{"formula": "OH/NH-terminated β-Si3N4(0001) (6.0 OH/nm², 6.0 NH/nm²)", "case": "etch step (*N)2SiF2 + HF(g) + H2O(g) → (*N)SiF3 + *NH + H2O(g) (HF breaking the Si-N back bond, with H2O as the proton's relay; once the site has reacted with 1 HF; the site also has a dative bond to *NH2), 1.50 nm² supercell", "xc": "r2SCAN+rVV10", "remark": "the surface is metastable, as it has a lower form", "r(Si–F) (newly formed bond, product) [Å]": 1.68, "r(N–H) (newly formed bond, product) [Å]": 1.01}
{"formula": "low quartz SiO2(10-10) with 7.6 vicinal silanols per square nanometre", "case": "etch step (*O)3Si(OH) + HF(g) + H2O(g) → (*O)2SiF(OH) + *OH + H2O(g) (HF breaking the Si-O back bond, with H2O as the proton's relay), 1.31 nm² supercell", "xc": "r2SCAN+rVV10", "r(Si–F) (newly formed bond, product) [Å]": 1.57, "r(O–H) (newly formed bond, product) [Å]": 0.97}